Calculated properties

Calculations on the point defect Mo_B in hexagonal boron nitride with DD-RSH-CAM yield a d_min(Mo–N), q = +2 of 1.81 Å, an off-center displacement of Mo (charge state +2) of 1.02 Å, a d_min(Mo–N), q = +1 of 1.88 Å, an off-center displacement of Mo (charge state +1) of 1.11 Å, a d_min(Mo–N), q = 0 of 1.96 Å and an off-center displacement of Mo (charge state 0) of 1.18 Å.